Computed values

Task: estimate the r2SCAN on r2SCAN+rVV10 geometries result for a surface Si atom (bonded to 3 N, and to O of the adsorbate; 1.2 Å below the adsorbate-free surface's top heavy atom) beside reacted Hf(OMe)4 (turned into C4H12FHfO4 (with F from the slab, on Si)) on β-Si3N4(0001) with 6.0 F and 6.0 NH per nm² (coverage 0.67 per nm²) (remark: other products may be lower).
Answer: Bader charge of Si (ground state) 3.12 e and Bader charge of Si (with the core hole, counting its charge) 3.16 e